Simulation summary

1. reaction [Cu(H2O)6]²⁺ + C5HF6O2⁻ ⇌ [Cu(C5HF6O2)(H2O)4]⁺ + 2 H2O in aqueous solution, ligand, in any protonation state: hexafluoroacetylacetonate: r²SCAN-D4/SMD//B3LYP-D4 with no outer waters (remark: the same calculation in ωB97M-V/SMD missed its lab check; the method's mean absolute error on like measurements is 10.1 log units) decadic logarithm of the complexation constant at 25 °C 10.2
2. bare Ru(0001), C atom (in C8H24N4Ta; bonded to 3 H and N; one of 8 alike) of the adsorbed product of the step Ta(NMe2)5 → Ta(NMe2)4* + NMe2*, coverage 0.99 per nm²: PBEsol ΔSCF on r²SCAN+rVV10 geometries (remark: not checked against measurements; the product may have lower forms) C 1s BE shift (adsorbate-free surface WF added, ref. C bonded to 3 H and N in PDMAT gas) 0.10 eV
3. trivalent Si (one dangling bond, neighbors Ge, O and Si) near the interface between SiO2 and (001)-oriented Si0.5Ge0.5 epitaxially strained to Si, 0.7 Å into the Si0.5Ge0.5 from interface 2, total charge 0, reaction: Si-H + HF → Si-F + H2: r²SCAN+rVV10 (remark: one path at one site in one model; the products have a lower arrangement; not checked against measurements) reverse barrier 1.64 eV, energy of the final state relative to the initial state -0.44 eV
4. clean W(100), one impact of a neutral 25 eV He atom, incidence: normal, impact parameters: 1.21 Å and 1.58 Å (two first-layer W atoms), slab temperature: 0 K, depth origin: topmost host atom, positive downward: r²SCAN molecular dynamics (remark: one trajectory, not a mean) kinetic energy (KE) of the bombarding particle after 340.9 fs 0.64 eV
5. homogeneous gas reaction Ta(CH3O)5 + NH2 → Ta(CH3O)4(HCHO) + NH3 (abstraction route): ωB97X-D3(BJ) entropy of the doublet transition state relative to the separated reactants at 298 K and 1 bar -165.6 J/(mol K), ZPE correction to the doublet barrier height measured from the isolated reactants 3.5 kJ/mol
6. zinc-blende GaAs in F-43m, no. 216, arsenic–tin defect pair (As_Ga–Sn_Ga), charge 0, spin 1/2, about Cs symmetry, nucleus: As with 3 As at 2.51 Å, part of the defect and with the most spin: HSE (remark: the isotropic part lacks core polarization; in a test radical the isotropic part was over 25% off the all-electron value) smallest-magnitude principal value of the ⁷⁵As hyperfine tensor 1019 MHz, arsenic-75 hyperfine tensor eigenvalue with the middle absolute value 1019 MHz, ⁷⁵As hyperfine principal component Azz (largest in magnitude) 1410 MHz
7. alpha-quartz SiO2, phosphorus–oxygen defect pair (P_Si–O_i), M_tot = 1 μ_B at q = 0, M_tot = 0 μ_B at q = -1, metastable state at q = 0: DD-r²SCAN (remark: such barriers missed their lab check, and real ones can be far lower) Marcus electron-capture barrier, q = 0 1.44 eV, Marcus barrier for hole capture in charge state -1 0.60 eV
8. monoclinic ZrO2, substitutional gold on the zirconium site, net magnetization 0 μB (q = -1), 1 μB (q = -2): HSE06 + one-dimensional multiphonon theory (remark: depends on where the coupling is taken; such values missed their lab check badly, and real capture can be far faster) direct MPE electron capture cross section at 300 K (initial charge -1) 7.2e-19 cm², direct MPE electron capture cross section at 150 K (initial charge -1) 1.4e-19 cm², direct MPE electron capture cross section at 450 K (initial charge -1) 1.8e-18 cm², direct multiphonon electron capture coefficient at 300 K for the defect in charge state -1 4.8e-12 cm³/s, activation energy of the electron capture cross-section near 300 K, charge state -1 0.06 eV